[harmonic transition-state theory on optB88-vdW//rev-vdW-DF2] MoSi2(10-11) surface reaction SiH2Cl* → SiHCl* + H* (hexagonal crystal structure, Si-terminated slab) (remark: the same calculation in rev-vdW-DF2 missed its lab check on barriers; a pose with a barely broken bond is lower; no saddle, as the path falls straight to the products): log10 of the rate constant of the forward reaction in s⁻¹ at 200 °C = 13.0, log10 of the rate constant of the forward reaction in s⁻¹ at 300 °C = 13.0, log10 of the rate constant of the forward reaction in s⁻¹ at 400 °C = 12.9
[HSE] monoclinic HfO2 (space group P21/c), Li on Hf's site, charge -2, spin 1/2, about C1 symmetry, nucleus: Hf with 7 O at 2.04 to 2.26 Å, 4.76 Å from the atom with the most spin (remark: this charge is never the stable one): Voronoi spin population of the atom = 0.001 electrons, integrated d spin density inside the atomic PAW sphere = 0.001 electrons
[HSE06-D3(BJ)//r2SCAN+rVV10] amorphous SiO2 with an areal OH density of 4.1 groups/nm², reaction O-H* + SiMe3Cl → O-SiMe3* + HCl (first ligand exchange), cell cross-section 1.45 nm² parallel to the surface (remark: r2SCAN+rVV10 missed its lab check on barriers; one patch of a glass that a learned potential made; the reference surface relaxed to a lower form): activation barrier from the adsorbed state = 1.42 eV, ΔE‡ measured from the infinitely separated reactants = 0.46 eV, activation energy of the reverse reaction starting from the adsorbed products = 1.05 eV, overall activation energy, largest rise from any state to a later one, with desorption included = 1.42 eV
[binary-encounter-Bethe (BEB) theory on Hartree-Fock orbitals with an ωB97M-V threshold] gaseous SiEt(OMe)3, name: ethyltrimethoxysilane (remark: not checked against measurements): total ionisation cross section σ_ion for 70 eV electrons = 20.1 Å², total ionisation cross section σ_ion for 100 eV electrons = 20.1 Å², total ionisation cross section σ_ion for 200 eV electrons = 16.5 Å², total ionisation cross section σ_ion for 500 eV electrons = 9.91 Å², total ionisation cross section σ_ion for 1000 eV electrons = 6.06 Å²
[RPBE//rev-vdW-DF2] AlH2(Me-amd)* decomposition to AlH2* and Me-amd* on Ir(111), Me-amd: N,N'-dimethylacetamidinate (remark: this method puts whole depositions too far uphill; a bond is so stretched that an adsorbate may be little more than its pieces): energy change of the surface reaction, each species adsorbed on its own = 1.16 eV
[harmonic transition-state theory on RPBE//rev-vdW-DF2] the reaction Ta((CH3)3CNH)N* → TaN* + (CH3)3CNH* on N-terminated ε-TaN(10-11) (remark: an earlier saddle may be higher): log10 of the rate constant of the forward reaction in s⁻¹ at 200 °C = 6.3, log10 of the rate constant of the forward reaction in s⁻¹ at 300 °C = 7.6, log10 of the rate constant of the forward reaction in s⁻¹ at 400 °C = 8.4, log10 of the backward rate constant in site⁻¹ s⁻¹ at 300 °C and unit coverages = 6.7
[TASK] interstitial H near the interface of SiO2 with the ±c faces of 4H-SiC, 1.6 Å into the amorphous SiO2 from interface 1, the Si face, (0001), of 4H-SiC against SiO2, bonded to 1 O at charge +1, bonded to 1 Si at charge -1 (remark: one site in one model; the H stays a proton, with its electrons on the stack's own atoms; its depth differs with its charge; the same calculation in HSE06 missed its lab check): effective correlation energy U_eff at charge state 0 = -2.05 eV
[CCSD(T)//ωB97X-D3(BJ)] cleavage of the RuCl–CO bond in gas-phase RuCl(CO) (remark: not checked against measurements; a ground state's spin is unsure): energy required to break the bond at T = 0 K = 1.92 eV
[r2SCAN+rVV10] w-AlN:(Hf,C) with Hf substituting 4.17% of cations and C substituting 4.17% of anions, zero stress, one Al46Hf2C2N46 SQS supercell, coherent switching path through the planar layered-hexagonal structure: volume per cation site at the transition state = 20.06 Å3, ratio of lattice constants c/a at the transition state = 1.302, computed electronic band gap (at the transition state) = 3.64 eV
[LAK on r2SCAN geometries] amorphous InGaZnO4 cooled from the melt at 270 K/ps, Zn atom (bonded to 4 O; to 5 O without the defect; 3.00 Å from the defect) at interstitial H (charge -1; as H on metal; nearest metals Zn at 1.6 Å, In at 1.8 Å, Zn at 3.0 Å, Ga at 3.2 Å and In at 3.3 Å) (remark: such values missed their lab check; a learned potential made the glass; usually not the lowest form at this charge; includes a lasting rearrangement of the glass): nuclear quadrupole coupling constant C_Q of ⁶⁷Zn = 35.9 MHz
[HSE06-D3(BJ)//r2SCAN+rVV10] AlN(0001), with OH on three in four of the top Al atoms and H2O on the rest, etch step *Al + *OH + HBr(g) → *Al-Br + H2O(g) (HBr turning OH into H2O), 1.00 nm² cell (remark: one edge is a state of the slab's back; other bonds change too; the polar slab has an unscreened field; the surface is metastable, as it has a lower form): computed E_LUMO − E_HOMO of the reacted thin slab (surface states counted, any gas product removed) = 3.72 eV, highest occupied orbital energy ε_HOMO of the slab relative to E_vac (post-step, any volatile product removed) = -7.50 eV, vacuum-referenced energy of the slab's lowest unoccupied state after reaction and desorption of any volatile product = -3.79 eV
[LC-ωPBE-D3(BJ)/SMD//B3LYP-D4] aqueous B(OH)2-OSi(OH)3 + H2O reaction with H3PO4 assistance (B-O cleavage, borosilicate glass cluster model), 3 added explicit waters, c(etchant) = 1 mol/L, associative path instead of the lowest path located (remark: this method missed its lab check): activation free energy at 25 °C (largest rise from the reactants or any earlier minimum) = 52.5 kJ/mol